DFT results

[HSE06] ScSnO2 (R-3m), (11-20) surface, 9.6 Å film (remark: doubtful: it includes the strain energy of another functional's geometry): surface energy σ = 1.0 J/m2
[SevenNet-l3i5 (machine-learned potential)] CuSn₂GaO₄ (C2/m): bulk modulus B_0 = 59 GPa